Computed values

K5NaSe3 (space group P-62m)
functional: r²SCAN
average electron effective mass: 0.30 m₀

NaAuBr2 (space group R-3m, #166), at 0.5 GPa
functional: WC
average volume per atom: 24.3 Å^3/atom

AlBN2 (space group Amm2, #38)
functional: r²SCAN
average electron effective mass: 0.45 m₀

KCo2In9 (space group P6/mmm, #191)
functional: vdW-DF
density of electronic states g(E) within roughly 0.4 eV on either side of the Fermi level: 0.488 states/eV per atom

L12 PdAu3
functional: r²SCAN
B0: 161 GPa

bismuth oxide iodide, sheet, +2% uniaxial strain along a shortest lattice vector
functional: DFT-LDA
electron affinity (EA): 4.99 eV

ordered Hg0.4Zn0.6Se0.2Te0.8 (space group Imm2, #44), +3% biaxial strain in the (001) plane, other dimensions held
functional: Stillinger-Weber (force field)
E_strain: 17.56 meV per atom
mean in-plane normal stress in the tension-positive convention: 3.103 GPa

Ba2ZnTeO6 (space group Fm-3m, #225), +2% biaxial strain in the (001) plane, other dimensions held
functional: GGA-PBEsol
average electron effective mass: 0.17 m₀